DFT results

At the DFT-r2SCAN level, SrLa₂AlC (space group #123) shows a density of 4.636 g/cm³, a mean distance to the nearest neighbour of 2.827 Å, a lattice constant a of 5.181 Å, a lattice constant c of 5.397 Å and a mean distance from the C site to its 6 nearest neighbours of 2.626 Å.
According to r²SCAN+rVV10, GaAl3N3Bi (space group P3m1) has a density of 5.640 g/cm³, a mean distance to the nearest neighbour of 2.028 Å, a lattice constant a of 3.129 Å, a lattice constant c of 13.95 Å and a mean distance from the Bi site to its 7 nearest neighbours of 3.089 Å.
According to DFT-r2SCAN, K₅InO₄ (space group #10) has a density of 2.708 g/cm³, a mean distance to the nearest neighbour of 2.386 Å, a lattice constant a of 6.601 Å, a lattice constant b of 3.759 Å, a lattice constant c of 9.252 Å and a β of the conventional cell of 91.01 °.
According to r²SCAN+D3(BJ), TaNb6VSe4 (space group I4mm) has a density of 8.300 g/cm³, a mean distance to the nearest neighbour of 2.686 Å, a lattice constant a of 4.746 Å, a lattice constant c of 19.63 Å, a mean distance from Ta to its 14 nearest neighbours of 3.001 Å and a mean distance from V to its 14 nearest neighbours of 2.996 Å.